When (benzene)(1,3-cyclohexadiene)ruthenium adsorbed on a full inhibitor layer of (dimethylamino)trimethylsilane (bound by SiMe3(NMe2) + H* → SiC3H9* + C2H7N; 2.8 per nm²) on OH-terminated amorphous SiO2 (4.1 OH nm⁻²) (surface cell area 1.45 nm²) is calculated with rev-vdW-DF2//r²SCAN+rVV10 (remark: not checked against measurements; one patch of a glass that a learned potential made; the slab has a lower form), the ΔE_ads for the molecularly adsorbed state (negative = stable) is -0.55 eV.